## amorphous In-Ga-Zn-O (In:Ga:Zn = 1:4:1), Ga atom (bonded to 4 O; 3.01 Å from the defect) at an O vacancy holding one H (charge -1; as H on metal; the missing O was bonded to 1 In, 1 Ga and 2 Zn; nearest metals Zn at 1.9 Å, Zn at 2.0 Å, Ga at 2.2 Å, In at 2.2 Å and Ga at 3.4 Å)
r2SCAN meta-GGA results
remark: not checked against measurements; a learned potential made the glass; metals trap two of the electrons, and in HSE06 such forms are almost never as stable as charge +1; includes a lasting rearrangement of the glass; without the cell's charged background, about 0.2 eV higher per unit of positive charge; with the core hole its sign may differ
initial-state Ga 1s core-level shift (CLS) from the mean Ga binding energy in the defect-free film: 0.10 eV
initial-state chemical shift of the Ga 1s XPS binding energy from the same atom's defect-free value: 0.12 eV

## amorphous indium gallium oxide with an atomic In:Ga ratio of 1:5, Ga atom (bonded to 5 O; 3.59 Å from the defect) at an O vacancy holding one H (charge +1; as H on metal; the missing O was bonded to 3 Ga; nearest metals Ga at 1.8 Å, Ga at 2.0 Å, Ga at 2.1 Å, Ga at 3.1 Å and Ga at 3.6 Å)
r2SCAN meta-GGA results
remark: not checked against measurements; a learned potential made the glass; without the cell's charged background, about 0.2 eV higher per unit of positive charge; with the core hole its sign may differ
initial-state Ga 1s core-level shift (CLS) from the mean Ga binding energy in the defect-free film: 0.10 eV
initial-state chemical shift of the Ga 1s XPS binding energy from the same atom's defect-free value: 0.13 eV